r²SCAN+SOC run on trigonal HgSb2 (P-3m1) finished: DOS near EF (about ±0.4 eV) = 0.333 states/eV per atom
r²SCAN run on Ba3ScNb2O9 (P-3m1) finished: DOS near EF (about ±0.4 eV) = 0.214 states/eV per atom
PBEsol run on ScCu4Al (F-43m), neutral Sc-on-Cu antisite, 24-atom cell finished: DOS near EF (about ±0.4 eV) = 0.408 states/eV per atom
PBEsol run on Y6GeP2Se3 (P-1), neutral Se interstitial, 36-atom cell (remark: doubtful: it relaxed to a cell whose proportions differ from the given one's by over 8%) finished: DOS near EF (about ±0.4 eV) = 0.299 states/eV per atom
HSE06 run on tetragonal CuPt6Hf (P4/mmm), neutral H interstitial (H_{i}), supercell size: 32 atoms finished: DOS near EF (about ±0.4 eV) = 0.572 states/eV per atom
r²SCAN run on alpha-Ta2C (P-3m1), Cl substituting for C, 16.7% Cl finished: DOS near EF (about ±0.4 eV) = 0.387 states/eV per atom
r²SCAN run on tetragonal Zr6HfN7 (I4/mmm), C replacing N (CN) (site 1 of 4), 14.3% C-doped finished: DOS near EF (about ±0.4 eV) = 0.295 states/eV per atom
r²SCAN run on BaZnIn3 (I4mm), Al substituting for Zn, 1 in 5 finished: DOS near EF (about ±0.4 eV) = 0.323 states/eV per atom
PBEsol run on cubic Co7Ti4Ge6 (Im-3m), Sn replacing Co (SnCo) (6-fold site), 1 of 14 replaced finished: DOS near EF (about ±0.4 eV) = 0.929 states/eV per atom, near-EF spin polarization = 3.16 %, max. atomic spin moment ms = 0.069 Bohr magnetons
r²SCAN run on tetragonal FeTa2B2 (P4/mbm), C replacing B (CB), 1 of 12 replaced finished: DOS near EF (about ±0.4 eV) = 0.304 states/eV per atom, near-EF spin polarization = 14.96 %, total spin magnetic moment of the cell = 12.13 Bohr magnetons, max. atomic spin moment ms = 2.117 Bohr magnetons
PBEsol run on monoclinic CuPd6As (C2/m), Zn replacing Cu (ZnCu), 1 of 4 replaced finished: DOS near EF (about ±0.4 eV) = 0.695 states/eV per atom
HSE06 run on orthorhombic In5Pt (Fmmm), Sn replacing In (SnIn) (site 2 of 3), 1 of 20 replaced finished: DOS near EF (about ±0.4 eV) = 0.229 states/eV per atom
r²SCAN+SOC run on cubic Al16Pt7Ti6 (Fm-3m), In replacing Al (InAl) (13-fold site), 1 of 16 replaced finished: DOS near EF (about ±0.4 eV) = 0.290 states/eV per atom
PBEsol run on orthorhombic Ir2Si (Pnma), Sb replacing Si (SbSi), 1 of 8 replaced finished: DOS near EF (about ±0.4 eV) = 0.513 states/eV per atom
HSE06 run on monoclinic Au5Pd5Mg2 (C2/m), neutral Pd on the Mg site (PdMg), supercell size: 36 atoms finished: DOS near EF (about ±0.4 eV) = 0.263 states/eV per atom
r²SCAN run on tetragonal NiNb4As (P4/mcc), Ta replacing Nb (TaNb), 1 of 16 replaced finished: DOS near EF (about ±0.4 eV) = 0.805 states/eV per atom
PBEsol run on tetragonal HfYSb (P4/nmm) finished: DOS near EF (about ±0.4 eV) = 0.767 states/eV per atom
PBEsol run on orthorhombic Ge2Si5C (Amm2) finished: DOS near EF (about ±0.4 eV) = 0.122 states/eV per atom
LDA run on tetragonal GaNiSc2 (P4/mmm), neutral Ga vacancy (VGa), supercell size: 32 atoms finished: DOS near EF (about ±0.4 eV) = 0.712 states/eV per atom
r²SCAN run on tetragonal RhY4 (I-42d) (remark: doubtful) finished: DOS near EF (about ±0.4 eV) = 0.944 states/eV per atom, near-EF spin polarization = 7.79 %, max. atomic spin moment ms = 0.080 Bohr magnetons
MS-B86bl run on A15 V3Au (Pm-3n) finished: DOS near EF (about ±0.4 eV) = 1.345 states/eV per atom
PBEsol run on tetragonal Sc7HfAs4 (I-42m) (remark: doubtful) finished: DOS near EF (about ±0.4 eV) = 0.764 states/eV per atom, E_mix (ref. Sc2As and Hf2As, both P4/nmm) = -0.115 meV atom⁻¹
PBEsol run on TiVRuSn (F-43m) finished: DOS near EF (about ±0.4 eV) = 0.457 states/eV per atom, near-EF spin polarization = -33.39 %, max. atomic spin moment ms = 2.266 Bohr magnetons
r²SCAN run on orthorhombic Al3ZnEu (F222) finished: DOS near EF (about ±0.4 eV) = 1.202 states/eV per atom, near-EF spin polarization = 80.97 %, Voigt–Reuss–Hill shear modulus = 45.01 GPa, Young's modulus (Voigt–Reuss–Hill average) = 108.9 GPa, max. atomic spin moment ms = 6.874 Bohr magnetons, Poisson's ratio (Voigt–Reuss–Hill average) = 0.209